First-principles data

PET-OMat-S (machine-learned potential) predicts that B$_5$Al$_2$Sb$_7$ (space group I$\bar{4}$m2) has an elastic stiffness coefficient c$_{44}$ of 43.41 GPa, a polycrystalline Poisson's ratio ν (Hill average) of 0.260, a Vickers hardness predicted by an empirical model of 6.655 GPa, a polycrystalline longitudinal sound velocity of 5.047 km s⁻¹, a transverse acoustic velocity v$_T$ in polycrystalline form of 2.876 km s⁻¹ and a θ$_D$ from elastic constants of 342.9 K.
DFT (PBEsol) gives Ni$_5$PdPt$_4$ (space group P4/mmm) an elastic stiffness coefficient c$_{44}$ of 136.3 GPa, a polycrystalline Poisson's ratio ν (Hill average) of 0.315, a polycrystalline longitudinal sound velocity of 4.975 km s⁻¹, a transverse acoustic velocity v$_T$ in polycrystalline form of 2.584 km s⁻¹ and a θ$_D$ from elastic constants of 368.1 K.
PET-OMat-S (machine-learned potential) gives AlPt$_3$Mg$_4$ (space group P4/mmm) an elastic stiffness coefficient c$_{44}$ of 65.91 GPa, a polycrystalline Poisson's ratio ν (Hill average) of 0.295, a polycrystalline longitudinal sound velocity of 4.355 km s⁻¹, a transverse acoustic velocity v$_T$ in polycrystalline form of 2.347 km s⁻¹ and a θ$_D$ from elastic constants of 306.4 K.
MACE-MPA-0 (machine-learned potential) gives Au$_2$Ti (space group P6/mmm) an elastic stiffness coefficient c$_{44}$ of 18.05 GPa, a polycrystalline Poisson's ratio ν (Hill average) of 0.384, a polycrystalline longitudinal sound velocity of 3.689 km s⁻¹, a transverse acoustic velocity v$_T$ in polycrystalline form of 1.604 km s⁻¹ and a θ$_D$ from elastic constants of 208.6 K.
PET-OMat-S (machine-learned potential) predicts that Tl$_5$Ag (space group I4/mcm) has an elastic stiffness coefficient c$_{44}$ of 4.05 GPa, a polycrystalline Poisson's ratio ν (Hill average) of 0.433, a polycrystalline longitudinal sound velocity of 1.709 km s⁻¹, a transverse acoustic velocity v$_T$ in polycrystalline form of 0.588 km s⁻¹ and a θ$_D$ from elastic constants of 63.88 K.
PET-MAD-S 1.6 (machine-learned potential) predicts that Ag$_2$Pd$_5$Sb (space group I4/mmm) has an elastic stiffness coefficient c$_{44}$ of 69.58 GPa, a polycrystalline Poisson's ratio ν (Hill average) of 0.340, a polycrystalline longitudinal sound velocity of 4.144 km s⁻¹, a transverse acoustic velocity v$_T$ in polycrystalline form of 2.041 km s⁻¹ and a θ$_D$ from elastic constants of 270.0 K.
EAM (force field) gives CuPt$_6$Zr (space group P4/mmm) an elastic stiffness coefficient c$_{44}$ of 47.52 GPa, a polycrystalline Poisson's ratio ν (Hill average) of 0.409, a polycrystalline longitudinal sound velocity of 3.769 km s⁻¹, a transverse acoustic velocity v$_T$ in polycrystalline form of 1.479 km s⁻¹ and a θ$_D$ from elastic constants of 200.3 K.
DFT (PBEsol) gives Ga$_2$Pt$_4$FeMn (space group P4/mmm) an elastic stiffness coefficient c$_{44}$ of 73.41 GPa, a polycrystalline Poisson's ratio ν (Hill average) of 0.351, a polycrystalline longitudinal sound velocity of 4.492 km s⁻¹, a transverse acoustic velocity v$_T$ in polycrystalline form of 2.152 km s⁻¹ and a θ$_D$ from elastic constants of 298.2 K.
PET-OMat-S (machine-learned potential) predicts that VRhCo$_4$S$_8$ (space group R3m) has an elastic stiffness coefficient c$_{44}$ of 38.67 GPa, a polycrystalline Poisson's ratio ν (Hill average) of 0.323, a polycrystalline longitudinal sound velocity of 5.561 km s⁻¹, a transverse acoustic velocity v$_T$ in polycrystalline form of 2.845 km s⁻¹ and a θ$_D$ from elastic constants of 380.9 K.
MACE-MPA-0 (machine-learned potential) predicts that CdSn3Se4 (space group R-3m) (R3m order with 25% unlike pairs) has an elastic stiffness coefficient c$_{44}$ of 22.71 GPa, a max. Γ phonon freq. (computed cell) of 152.0 cm^-1, a relative energy E$_{rel}$ (reference: R$\bar{3}$m ordering) of 0.189 meV atom⁻¹, a polycrystalline Poisson's ratio ν (Hill average) of 0.346, a polycrystalline longitudinal sound velocity of 3.426 km s⁻¹ and a transverse acoustic velocity v$_T$ in polycrystalline form of 1.661 km s⁻¹.
PET-OMat-S (machine-learned potential) gives Mn$_3$CrNb$_4$ (space group P4/mmm) an elastic stiffness coefficient c$_{44}$ of 57.75 GPa, a polycrystalline Poisson's ratio ν (Hill average) of 0.329, a polycrystalline longitudinal sound velocity of 6.083 km s⁻¹, a transverse acoustic velocity v$_T$ in polycrystalline form of 3.072 km s⁻¹ and a θ$_D$ from elastic constants of 419.4 K.
PET-OMat-S (machine-learned potential) gives AuNi$_2$CrN (space group P4/mmm) (remark: not the ground state) an elastic stiffness coefficient c$_{44}$ of 67.49 GPa, a polycrystalline Poisson's ratio ν (Hill average) of 0.309, a polycrystalline longitudinal sound velocity of 4.978 km s⁻¹, a transverse acoustic velocity v$_T$ in polycrystalline form of 2.617 km s⁻¹ and a θ$_D$ from elastic constants of 384.3 K.
PET-OMat-S (machine-learned potential) predicts that VNbLi$_2$S$_4$ (space group P$\bar{6}$m2) has an elastic stiffness coefficient c$_{44}$ of 46.34 GPa, a polycrystalline Poisson's ratio ν (Hill average) of 0.241, a polycrystalline longitudinal sound velocity of 6.332 km s⁻¹, a transverse acoustic velocity v$_T$ in polycrystalline form of 3.701 km s⁻¹ and a θ$_D$ from elastic constants of 493.1 K.
MACE-MPA-0 (machine-learned potential) gives RuCr$_8$ (space group I4/mmm) an elastic stiffness coefficient c$_{44}$ of 102.7 GPa, a polycrystalline Poisson's ratio ν (Hill average) of 0.260, a polycrystalline longitudinal sound velocity of 6.662 km s⁻¹, a transverse acoustic velocity v$_T$ in polycrystalline form of 3.796 km s⁻¹ and a θ$_D$ from elastic constants of 548.0 K.
vdW-DF-cx predicts that Zn$_2$AgAu (space group Fm$\bar{3}$m) has an elastic stiffness coefficient c$_{44}$ of 86.87 GPa and a polycrystalline Poisson's ratio ν (Hill average) of 0.381.
DFT (r2SCAN) gives Co$_4$WTa (space group P$\bar{3}$m1) an elastic stiffness coefficient c$_{44}$ of 97.90 GPa, a polycrystalline Poisson's ratio ν (Hill average) of 0.305, a polycrystalline longitudinal sound velocity of 5.811 km s⁻¹, a transverse acoustic velocity v$_T$ in polycrystalline form of 3.080 km s⁻¹ and a θ$_D$ from elastic constants of 447.4 K.